Calculated properties

When an inhibitor layer of aniline (bound by aniline → C6H6N* + H*, opening a bond of the surface) on model SiOCH: methylated a-SiO₂, 2.8 Si-CH₃ nm⁻², 1.4 OH nm⁻² (1.45 nm² supercell, coverage of 0.7 molecules/nm²) is calculated with r²SCAN+rVV10 (remark: one patch of a glass that a learned potential made; sensitive to the site; the slab may have a lower form; this layer may not form), the average N-Si distance in the surface bonds is 1.72 Å, the average Bader charge on each molecule's largest adsorbed fragment is -0.80 e and the dipole moment change per cell with respect to the uninhibited surface (positive end outward = positive) is 0.11 e Å.